First-principles data

DFT (LDA) predicts that monoclinic GeSnO4 [#5] has a calculated direct band gap of 2.386 eV.

DFT-r2SCAN predicts that monoclinic Sn3PbO8 [#6] (-2% biaxial strain in the (001) plane) has an E_onset (α = 10 μm⁻¹) of 2.769 eV, a reflectance at 589 nm of 17.20 %, a refractive index at a wavelength of 589 nm of 2.393, an optical extinction coefficient at a wavelength of 589 nm of 0.220, a refractive index at a wavelength of 193 nm of 1.944 and an optical extinction coefficient at a wavelength of 193 nm of 0.655.